First-principles data

| Crystal | Case | Functional | Remark | Adsorption energy relative to that on the clean surface (positive = destabilized) [eV] |
|---|---|---|---|---|
| CH2CH2OH adsorbed on Mo(110) precovered with 1.1 PhMe per nm² | 1.75 nm² cell | rev-vdW-DF2 | this method missed its lab check on clean surfaces; the clean surface was searched harder than the layer; the clean surface's cell may differ in width | 0.12 |
| (CH$_{3}$)$_{3}$CNH$_{2}$ adsorbate on Ru(0001) predosed with 2.9 tmm per square nanometre | 1.02 nm² cell, tmm: trimethylenemethane | r2SCAN+rVV10//rev-vdW-DF2 | the same calculation in rev-vdW-DF2 missed its lab check on clean surfaces; it binds differently on the clean surface | 1.21 |
| H$_{2}$O on Ir(111) with 2.9 preadsorbed CH$_{2}$CHCH$_{2}$ per nm² | 1.03 nm² cell | rev-vdW-DF2 | this method missed its lab check on clean surfaces; it binds differently on the clean surface | 0.17 |